crystal, functional, remark, hole barrier [eV]
4H-SiC with an a-Si0.7La0.3O1.13N0.48 overlayer, r2SCAN with hybrid band edges, a learned potential made the glass, 0.601